Crystal & Symmetry & Case & Theory & Result \\
\hline
HfZrTi2Si4 & Pmmm & at 6 GPa & LDA & density of states within about 0.2 eV of the Fermi level 0.500 states/eV per atom \\
CdI$_{2}$Mg$_{3}$N$_{2}$ & Cmm2 & uniaxial [010] strain of +1.6% & PBE+D3 & volume 22.9 Å³ per atom \\